Simulation summary

Sr2YN2 (R-3m, No. 166)
functional: DFT-PBEsol
E_f: -1.1 eV per atom